First-principles data

compound  space group  case  functional  remark  result
Ca2SiS4  Pnma  holes  HSE06+SOC  -  thermopower S with 1e+18 carriers/cm³ at 600 K 679 uV/K; thermopower S with 1e+19 carriers/cm³ at 600 K 481 uV/K; thermopower S with 1e+20 carriers/cm³ at 600 K 284 uV/K; thermopower S with 1e+21 carriers/cm³ at 600 K 107 uV/K
FeB-type hafnium monosilicide  -  -  HSE06+SOC  -  S_undoped(300 K) -21 uV/K; S_undoped(600 K) -30 uV/K; S_undoped(900 K) -32 uV/K
CaTiTeO₆  P-31c  -  r2SCAN  -  rms vibrational amplitude of calcium in the c direction at 298 K 0.077 angstrom; square root of the mean-square displacement (MSD) of Ca along an axis normal to c at 298 K 0.091 angstrom; rms vibrational amplitude of titanium in the c direction at 298 K 0.100 angstrom; square root of the mean-square displacement (MSD) of Ti along an axis normal to c at 298 K 0.067 angstrom; rms vibrational amplitude of tellurium in the c direction at 298 K 0.073 angstrom; square root of the mean-square displacement (MSD) of Te along an axis normal to c at 298 K 0.062 angstrom
Na₂BaCuV₂O₈  C2/c  -  r2SCAN  without LO-TO splitting  highest phonon wavenumber at q = 0 (without LO–TO splitting) 938 cm⁻¹
Ca2MgWO6  P21/c  -  r2SCAN  -  mean onsite force constant of the calcium atoms 123 N/m; mean onsite force constant of the magnesium atoms 172 N/m; mean onsite force constant of the tungsten atoms 653 N/m; mean onsite force constant of the oxygen atoms 218 N/m
RbPO2F2  Pnma  holes  HSE06+SOC  The holes are so heavy that they may hop rather than move in bands, which the calculation assumes  highest power factor normalised by the relaxation time at 300 K 5.5 ×10¹⁰ W/(m K² s); highest power factor normalised by the relaxation time at 600 K 4.2 ×10¹⁰ W/(m K² s); highest power factor normalised by the relaxation time at 900 K 3.3 ×10¹⁰ W/(m K² s)
Mg₂HgCdSe₄  I-42m  holes  r2SCAN+SOC  -  thermopower S with 1e+18 carriers/cm³ at 900 K 720 uV/K; thermopower S with 1e+19 carriers/cm³ at 900 K 522 uV/K; thermopower S with 1e+20 carriers/cm³ at 900 K 328 uV/K; thermopower S with 1e+21 carriers/cm³ at 900 K 156 uV/K
Ag₂FeScO₄  P-3m1  -  r2SCAN+U  -  1D u_rms(Ag) at 298 K 0.103 angstrom; 1D u_rms(Fe) at 298 K 0.077 angstrom; 1D u_rms(Sc) at 298 K 0.074 angstrom; 1D u_rms(O) at 298 K 0.079 angstrom
LaOSe  Cmce  -  r2SCAN+SOC  The undoped crystal's own electrons and holes change the coefficient by 10 μV/K or more up to 10¹⁹ per cm³ at 900 K, and the second set's often at heavier doping and lower temperature too. Those values hang on the gap, and on giving electrons and holes the same relaxation time. r2SCAN usually makes a gap too narrow. HSE06 gives these bands a gap of 1.38 eV  n_i(600 K) 4.1e+16 per cm³; n_i(900 K) 1.3e+18 per cm³
SrLa2O4  Fd-3m  electrons  r2SCAN+SOC  -  thermopower S with 1e+18 carriers/cm³ at 300 K -413 uV/K; thermopower S with 1e+19 carriers/cm³ at 300 K -224 uV/K; thermopower S with 1e+20 carriers/cm³ at 300 K -106 uV/K; thermopower S with 1e+21 carriers/cm³ at 300 K -47 uV/K
barium hexafluorotitanate  R-3m  holes  HSE06+SOC  -  thermopower S with 1e+18 carriers/cm³ at 600 K 752 uV/K; thermopower S with 1e+19 carriers/cm³ at 600 K 554 uV/K; thermopower S with 1e+20 carriers/cm³ at 600 K 357 uV/K; thermopower S with 1e+21 carriers/cm³ at 600 K 169 uV/K
Cu₃Ta₇O₁₉  P6₃/m  -  r2SCAN  -  α_e 1.92; polaron binding energy E_pol (electron) 132 meV; polaronic electron mass 1.1 m0; effective LO phonon energy ħω_LO 67 meV